1. WMo3Cu2Al10 (space group Cmmm, No. 65), neutral point defect V_Al (next to 6 Al, 2 Cu, 3 Mo and 1 W), 32-atom cell, from the pure elements: GGA-PBEsol E_f 3.1 eV